Calculated properties

Q: What does HSE06 give for a vacancy of Si next to interstitial H in α-quartz SiO2 (P3221) (net spin 0 μB at charge -1 and 1 μB at charge -2) (remark: a lower electronic state was found; one charge is never the lowest (negative U); one vibration describes it poorly; from an extrapolated curve; such barriers missed their lab check, and real ones can be far lower)?
A: The nonradiative electron capture barrier in the Marcus approximation, charge state -1 before capture is 0.03 eV.

Task: estimate the DD-PBE0 on HSE06 geometries result for a Mo atom occupying a Zn lattice site in wurtzite ZnO (charge +2, spin 1, about C3v symmetry, nucleus: Mo with 5 O at 1.91 to 2.19 Å, part of the defect and with the most spin) (remark: not checked against measurements).
Answer: molybdenum-95 NQCC 6.64 MHz

Q: What does HSE06 on r2SCAN geometries give for an O atom (bonded to 3 Zn; to 4 Zn without the defect; 2.90 Å from the defect) at an O vacancy with one H 3.4 Å away (charge -1; as H on metal; the missing O was bonded to 4 Zn; the metals nearest to the vacant site are In at 1.8 Å, Zn at 1.9 Å, Zn at 1.9 Å, Zn at 2.7 Å and Zn at 3.1 Å) in In-Zn-O in the amorphous phase (In:Zn at. ratio 1:3) (remark: such values missed their lab check; a learned potential made the glass; it may ionize in a larger cell; metals trap two of the electrons, and in HSE06 such forms are almost never as stable as charge +1)?
A: The C_Q (e²qQ/h) of ¹⁷O is 4.38 MHz.

Task: estimate the r²SCAN result for Se on As's site next to interstitial H in zinc-blende GaAs (F-43m) (net spin 0 μB at charge +2 and 1 μB at charge +1, in a metastable form at charge +1) (remark: one charge is never the lowest (negative U); the pair isn't bound at some charges; from an extrapolated curve; such barriers missed their lab check, and real ones can be far lower).
Answer: ΔE_b for electron capture, q = +2 (classical, from potential energy curves along the configuration coordinate) 0.00 eV, nonradiative electron capture barrier in the Marcus approximation, charge state +2 before capture 0.00 eV and Marcus-theory energy barrier to hole capture, initial charge +1 0.14 eV

Task: estimate the HSE06 result for interstitial Ir in corundum (Al2O3) (charge 0, spin 1/2, about C1 symmetry, nucleus: Al with 4 O at 1.76 to 2.01 Å and 1 Ir at 2.18 Å, 2.18 Å from the atom with the most spin) (remark: this charge is never the stable one).
Answer: ²⁷Al C_Q -22.2 MHz, nuclear quadrupole coupling asymmetry η 0.29, spin density integrated over the atom's Voronoi cell -0.018 electrons, s-orbital spin population in the atom's PAW sphere -0.006 electrons, N_p↑ − N_p↓ in the atom's PAW sphere -0.006 electrons and d-projected spin magnetization within the atom's PAW sphere -0.001 electrons

Q: What does HSE06 give for a Ni atom occupying a Sn lattice site in cassiterite (SnO2) (charge -1, spin 3/2, about D2h symmetry, nucleus: Sn with 6 O at 2.05 to 2.09 Å, 3.67 Å from the atom with the most spin, mean of 4 alike) (remark: the ground state is unsure)?
A: The spin density integrated over the atom's Voronoi cell is 0.001 electrons, the d-projected spin magnetization within the atom's PAW sphere is 0.002 electrons and the f component of the site's PAW-sphere spin magnetisation is 0.001 electrons.

Task: estimate the LAK on r2SCAN geometries result for an O atom (bonded to 2 In and 1 Ga; 2.18 Å from the defect) at interstitial H (charge +1; as a hydroxyl; nearest metals Ga at 2.4 Å, Ga at 2.5 Å, Ga at 2.9 Å, Ga at 2.9 Å and In at 3.4 Å) in amorphous In-Ga-Zn oxide (In:Ga:Zn = 2:3:1) (remark: such values missed their lab check; a learned potential made the glass).
Answer: C_Q (e²qQ/h) of ¹⁷O 3.27 MHz

Q: What does HSE06-D3(BJ) on r2SCAN+rVV10 geometries give for one HCl molecule on free-standing monolayer h-BN with a pyrene-shaped 16-atom pore (four fused rings) whose 10 edge atoms are each terminated by one H (upper-side physisorbed state, the relaxed defect's two faces being inequivalent and one denoted upper)?
A: The computed zone-center energy gap in a periodic sheet of 122 atoms is 5.64 eV.

Task: estimate the HSE06 result for a regular Ge–Ge bond with 2 extra H near the interface of Ge(001) capped by GeO2 (model 2) (0.0 Å deep in Ge, measured from interface 1) (remark: one site in one model; the defect moves or rebonds away from this site).
Answer: total spin magnetisation in charge state 0 0.00 μB

Q: What does r2SCAN+rVV10 give for the reaction BH3(g) → BH2* + H* (dissociative adsorption) at two neighbouring top atoms (bare C and bare C) on diamond (111) (H-terminated apart from the reacting site) (0.88 nm² simulation cell)?
A: The formed B-C bond length in the final state (FS) is 1.58 angstrom and the formed H-C bond length in the final state (FS) is 1.11 angstrom.

Q: What does r²SCAN give for a Si–Si defect pair (Si_Hf–Si_Hf) in HfZrO4 (hafnium zirconium oxide) (Pc) (polar orthorhombic phase, Hf and Zr in alternate (001) planes, charge 0, C1 symmetry, local vibrational mode: the 3rd highest of 3 found about its light atoms, mostly of atoms other than the defect's Si and Si) (remark: may lie within the host's longitudinal optical band)?
A: The modal KE fraction (O neighbour, 1.76 Å from defect Si) is 0.03 and the fraction of the mode's kinetic energy on the defect Si atom that is farther from its nearest O is 0.03.

Q: What does r2SCAN+rVV10 give for a top Hf atom (originally bonded to 4 O and 3 Cl) carrying 3 acnac (the surface has 3 Cl fewer; acnac = 4-iminopent-2-en-2-olate) on chlorinated m-HfO2(-111), Cl areal density 9.2 × 10¹⁴ cm⁻² (in-plane supercell area: 1.31 nm2) (remark: includes the strain of a crowded layer)?
A: The Bader net atomic charge (NAC) of Hf is 2.71 e, the total Bader charge on the ligands is -1.86 e, the outward displacement Δz of the hafnium atom is 2.85 angstrom, the length of the shortest bond between Hf and a surface atom is 2.10 angstrom and the number of bonds anchoring the hafnium atom to the surface that remain is 2.

Q: What does G0W0@ωB97X-D3(BJ)//ωB97X-D3(BJ) give for gaseous ScCp (name: (cyclopentadienyl)scandium) (remark: not checked against measurements)?
A: The binding energy of occupied level 1, counted from the highest, with levels of like energy grouped is 5.7 eV, the binding energy of occupied level 2, counted from the highest, with levels of like energy grouped is 5.9 eV, the binding energy of occupied level 3, counted from the highest, with levels of like energy grouped is 8.9 eV, the binding energy of occupied level 4, counted from the highest, with levels of like energy grouped is 13.1 eV, the binding energy of occupied level 5, counted from the highest, with levels of like energy grouped is 13.3 eV and the binding energy of occupied level 6, counted from the highest, with levels of like energy grouped is 13.7 eV.

Task: estimate the r2SCAN+rVV10 result for an N atom (in C11H24N3Zr; bonded to 2 C and Zr; N-C 1.45 Å, N-Zr 2.06 Å) of reacted ZrCp(NMe2)3 (turned into C11H24N3Zr (with H from the slab, on O)) on β-Si3N4(0001) with 6.0 OH and 6.0 NH per nm² (coverage 0.67 per nm²) (remark: the surface is metastable, as it has a lower form; other products may be lower).
Answer: z coordinate relative to the highest non-hydrogen atom of the slab without adsorbate 2.1 angstrom

Q: What does LAK on r2SCAN geometries give for an O atom (bonded to 2 In and 2 Ga; 3.96 Å from the defect) at an O vacancy holding one H (charge +1; as H on metal; the missing O was bonded to 2 In and 1 Ga; nearest metals In at 1.9 Å, In at 2.1 Å, Ga at 2.7 Å, Ga at 3.1 Å and Ga at 3.4 Å) in amorphous In-Ga-Zn oxide (In:Ga:Zn = 3:2:1) (remark: such values missed their lab check; a learned potential made the glass)?
A: The C_Q (e²qQ/h) of ¹⁷O is -2.11 MHz.

Q: What does HISS give for an N vacancy in the near-interface region of Si3N4 on polar-face GaN (amorphous Si3N4 on GaN(0001) (Ga face), interface no. 1, 5.1 Å from the interface into the Si3N4) (remark: one site in one model; includes a wider rearrangement of the stack; the same calculation in HSE06 missed its lab check)?
A: The defect transition level (+1/0) above E_V of GaN is 2.85 eV.

Task: estimate the r2SCAN+rVV10 result for the etch step (*Si)GeCl3 → *SiCl + GeCl2(g) (GeCl2 leaving; once the site has reacted with 2 HCl) on Cl-terminated Si0.5Ge0.5(100)-(2×1) with one Cl per dimer atom (initial-state bond distances at the Ge site: 2.15, 2.15 and 2.15 Å to Cl, 2.43 Å to Si, with two of these bonds (2.15, 2.43 Å) breaking, surface cell of 1.22 nm²) (remark: this method missed its lab check on barriers; includes the strain of a crowded layer; may include the relief of strain in an etched pit; one random arrangement of the alloy).
Answer: activation energy of the reverse reaction starting from the adsorbed products 0.99 eV

Q: What does ωB97M-V//ωB97X-D3(BJ) give for the gas-phase dissociation MnCp(CO)2(N2) → MnCp(CO)2 + N2 (remark: not checked against measurements; the double hybrid and the other functionals disagree; a ground state's spin is unsure)?
A: The bond dissociation energy D_0 is 0.78 eV.

Task: estimate the r2SCAN+rVV10 result for tetragonal (P42/nmc) HfO2 with Si on 3.12% of the cation sites and Ce on 3.12% of the cation sites (stress-free, one quasi-random Hf30SiCeO64 cell) (remark: the tetragonal cell is distorted, and is tetragonal only on average).
Answer: density ρ 10.193 g/cc and effective polar vibrational mode frequency 251 cm^-1

Q: What does HSE06 on r2SCAN geometries give for the metal atom (of those within 4 Å) whose 1s level changes most at interstitial H (charge +1) in InGaZnO4 with an amorphous structure (remark: such values missed their lab check; a learned potential made the glass; some sites aren't minima in HSE06; some sites include a lasting rearrangement of the glass)?
A: The zinc-67 quadrupolar coupling magnitude C_Q averaged across 27 sites where the atom is zinc is 24.6 MHz, the smallest magnitude of C_Q = e²qQ/h for ⁶⁷Zn among 27 sites where the species is Zn is 8.7 MHz, the greatest magnitude of C_Q = e²qQ/h for ⁶⁷Zn among 27 sites where the species is Zn is 52.6 MHz, the SD (1σ) of abs(C_Q) for ⁶⁷Zn over 27 Zn sites is 9.8 MHz and the average of abs(C_Q) for zinc-67 over the 9 sites where it is bound to 5 O is 16.2 MHz.

Q: What does RPBE//r2SCAN+rVV10 give for the etch step (*NH)(*O)SiF2 + HF(g) + HF(g) → (*NH)SiF3 + *OH + HF(g) (HF breaking the Si-O back bond, with a second HF as the proton's relay; once the site has reacted with 1 HF) on amorphous Si2N2O with 1.7 NH2, 3.4 OH and 3.4 NH per nm² (at the Si that starts bonded to F at 1.58, F at 1.60, O at 1.62 and N at 1.68 Å, whose 1.62 Å bond breaks, 1.18 nm² cell) (remark: not checked against measurements; one patch of a glass that a learned potential made; one site of one small amorphous model; the surface is metastable, as it has a lower form)?
A: The energy of the separated products relative to the separated reactants for the best site found is -0.83 eV.

Task: estimate the HSE06 ΔSCF result for an Al atom (bonded to 4 O at 1.73 to 1.86 Å; 4.3 Å from the defect's centre; 3.2 Å into the amorphous Al2O3 from the interface) at a Si dangling bond (backed by two Si and one O) (charge -1; 0.6 Å into the Si from the interface) in a stack of Al2O3/Si(001) (remark: atoms' shifts narrowly missed their lab check; one small model of the interface; the frozen core made Al's shifts 12% off in test molecules).
Answer: Al 2p BE shift (reference: mean peak position inside the amorphous Al2O3, defect absent) -0.88 eV

Task: estimate the PBE0-D3(BJ) on r2SCAN+rVV10 geometries result for the reaction Nb-O + HCl → Nb-Cl + H-O of one molecule with one Nb-O bond in amorphous-phase Nb2O5 (attack at the Nb of one NbO7 unit, 1.94 Å bond taken as typical, leaving O shared by 2 Nb with a bridging angle of 166°) (remark: the same calculation in r2SCAN+rVV10 missed its lab check on reaction energies; a learned potential made the glass; other bonds change too; the search is unsure in glasses with a metal; the molecule falls apart with no barrier; the attacked bond doesn't fully break).
Answer: net reaction energy E_rxn (reference: molecule in vacuum and empty glass matrix, negative values favorable) 0.07 eV

Q: What does DD-r2SCAN give for Al on Si's site next to B on Si's site in 3C-SiC (F-43m) (in its lowest form at each charge) (remark: not checked against measurements)?
A: The lowest eigenvalue of the elastic dipole tensor in charge state 0 (positive for lattice expansion) is -5.7 eV, the P_2 (q = 0), elastic dipole tensor eigenvalue with P_1 ≤ P_2 ≤ P_3 (positive for expansion) is -0.3 eV and the largest principal value of the elastic dipole tensor in charge state 0 (positive for lattice expansion) is 1.0 eV.

Task: estimate the r2SCAN ΔSCF on r2SCAN+rVV10 geometries result for an I atom (in BI; bonded to B) of reacted BI3 (split into BI (on Cu) and 2 × I (on Cu)) on bare Cu(111) (coverage 1.14 per nm²) (remark: its lab check passed, but had no case like this; other products may be lower).
Answer: I 3d5/2 core-level binding energy (CLBE, Fermi-level reference, aligned to one measured peak) 619.58 eV

Q: What does r2SCAN+rVV10 give for an S atom (bonded to H and C, and to Zn of the surface) of intact adsorbed EtSH on bare zinc-blende ZnS(110) (0.82 nm⁻² coverage)?
A: The bond distance R(S–H) is 1.35 angstrom, the bond distance R(S–C) is 1.83 angstrom, the distance from adsorbate S to the bonded surface Zn atom is 2.45 angstrom and the z coordinate relative to the highest non-hydrogen atom of the slab without adsorbate is 1.8 angstrom.

Task: estimate the r²SCAN result for a Ca atom occupying an Al lattice site in Al3Sc intermetallic (Pm-3m) (remark: not checked against measurements).
Answer: heat of solution of calcium (references: bulk Ca and bulk Al) 2.10 eV

Task: estimate the HSE06 result for interstitial P in MgZnSe2 (magnesium zinc selenide) (P-4m2) (ordered compound, μ_i set to the pure elements) (remark: a lower state may be missing; not checked against measurements).
Answer: defect formation energy at mid-gap 2.95 eV, most stable charge state with the Fermi level at midgap 1 e, formation energy at the VBM for charge state +1 1.48 eV, formation energy at the VBM for charge state 0 3.02 eV and formation energy at the VBM for charge state -1 4.71 eV

Task: estimate the HSE06 result for a Tc atom occupying an In lattice site in bixbyite In2O3 (+1 charge state, spin-3/2, at the In site with 6 O neighbors at an average distance of 2.18 Å, near-S6 symmetry).
Answer: net unpaired spin on all indium atoms combined 0.07 electrons, net unpaired spin on all oxygen atoms combined 0.45 electrons and net unpaired spin on all technetium atoms combined 2.48 electrons

Task: estimate the r2SCAN+rVV10 result for polar orthorhombic (Pca21) Hf0.5Zr0.5O2 with Se on 3.12% of the anion sites (stress-free, one quasi-random Hf16Zr16O62Se2 cell).
Answer: average length of bonds to Se 2.607 angstrom

Q: What does RPBE give for Zn_3 on clean β-Mo2N(001) (before reaction with the surface) (remark: the same calculation in r2SCAN+rVV10 missed its lab check)?
A: The heaped or upright form energy, taken relative to the flat-lying form is 0.95 eV.

Q: What does PBEsol give for interstitial F in a stack of amorphous Ta2O5 between TiN(001) electrodes with 5.2 extra O per nm² (at interface 1, 2.0 Å away from the last atomic plane of the electrode, 8.6×10¹³ cm⁻²) (remark: one site in one model; not checked against measurements)?
A: The formation energy with the electron reservoir at the electrode Fermi level and F2 molecules as the atomic reservoir is -2.51 eV.